Calculations on gaseous BO(OH) (name: hydroxooxoboron) with ωB97M-V without VV10//ωB97X-D3(BJ) yield a molecular dipole moment of 3.86 D.
Calculations on gaseous MoCpI(CO)2 with ωB97X-D3(BJ) yield a molecular dipole moment of 4.91 D.
Calculations on gaseous [InMe2(OAc)]2 with PBE0-D3(BJ) yield a dipole moment μ of 1.75 D, an ε_HOMO of -7.32 eV, a calculated HOMO-LUMO separation of 6.78 eV, a zero-point vibrational correction of 645.9 kJ mol⁻¹, a S° at T = 298 K of 698 J/(mol K) and a harmonic ν̃ of the most intense IR band of 1633 1/cm.
With ωB97M-V without VV10//ωB97X-D3(BJ), we obtain for gaseous GeMeI2 (name: diiodo(methyl)germanium) a molecular dipole moment of 2.16 D.